1. NaCl-type UN: rev-vdW-DF2 formation energy per atom -1.46 eV atom⁻¹ [measured: formation enthalpy -69.5 kcal/mol, or -1.51 eV/atom (298 K)]
2. pyrite-type NiSe2 (Pa-3): revTPSS formation energy per atom -0.23 eV atom⁻¹ [measured: formation enthalpy -26 kcal/mol (298 K)]